trigonal CdZn4Te5 [P3m1] by DFT (r2SCAN) → no 2.745, nc 2.788
orthorhombic Ba2MgAsP [Cmc2_1] by r2SCAN and r2SCAN+rVV10 → refractive index na (E ∥ a) 2.806, nb 2.729, nc 2.829
Mg2SiSe4 [I-42m] by r2SCAN and r2SCAN+rVV10 → no 2.149, nc 2.152
rhombohedral GeNb2O6 [R3] by DFT (r2SCAN) → no 2.294, nc 2.258
orthorhombic barium metatitanate by DFT (r2SCAN) → refractive index na (E ∥ a) 2.364, nb 2.315, nc 2.220 [lab value: refractive index 2.395 (orthorhombic, at 589 nm, least principal value)]
monoclinic InSbS [Cm] by r2SCAN and r2SCAN+rVV10 → RI for light linearly polarised in the direction θ = 9° (from z), φ = 180° (from x) 2.957, nb 3.262, RI for light linearly polarised in the direction θ = 81° (from z), φ = 0° (from x) 3.448
rhombohedral LaGa3(BO3)4 [R32] by DFT (r2SCAN) → no 1.871, nc 1.784
orthorhombic NbN2F5 [Imm2] by r2SCAN and r2SCAN+rVV10 → refractive index na (E ∥ a) 1.477, nb 1.431, nc 1.418
orthorhombic Al5O3N3 [Pmm2] by DFT (r2SCAN) → refractive index na (E ∥ a) 1.858, nb 1.799, nc 1.839
HgCd2S3 [Cmc21] by DFT (r2SCAN) → refractive index na (E ∥ a) 2.506, nb 2.511, nc 2.528
triclinic AsTeS2 [P1] by r2SCAN and r2SCAN+rVV10 → RI for light linearly polarised in the direction θ = 87° (from z), φ = 170° (from x) 2.372, RI for light linearly polarised in the direction θ = 4° (from z), φ = 39° (from x) 2.823, RI for light linearly polarised in the direction θ = 87° (from z), φ = −100° (from x) 3.140
monoclinic KLaP4O12 (potassium lanthanum tetraphosphate) [P2_1] by DFT (r2SCAN) → nb 1.593, RI for light linearly polarised in the direction θ = 56° (from z), φ = 0° (from x) 1.599, RI for light linearly polarised in the direction θ = 34° (from z), φ = 180° (from x) 1.611